DFT results

Task: estimate the LAK result for N on O's site in a stack of monoclinic HfO2(010) between Mo(110) electrodes (4.4 Å from the electrode's outer plane at interface 1, in the monoclinic HfO2, at a site bonded to 3 Hf, 9.4×10¹³ per cm²) (remark: one site in one model; only its sign was checked against measurements).
Answer: change in electron barrier height, ΔΦ_B,n (positive = higher EWF) 0.28 eV

Q: What does PBEsol on HSE06 geometries give for the F_O–Si_Hf pair in ordered Hf₀.₅Zr₀.₅O₂ in Pc, No. 7 (polar orthorhombic phase, Hf and Zr in alternate (001) planes, charge 0, spin 1/2, on the O site with 2 Hf and 1 Zr at a mean 2.11 Å, about C1 symmetry, nucleus: Hf with 7 O at 2.03 to 2.26 Å, 3.39 Å from the atom with the most spin) (remark: this charge is never the stable one; the isotropic part lacks core polarization)?
A: The ¹⁷⁷Hf Fermi contact hyperfine interaction is 18.0 MHz and the dipolar ¹⁷⁷Hf hyperfine coupling constant T (A∥ = a_iso + 2T) is 1.09 MHz.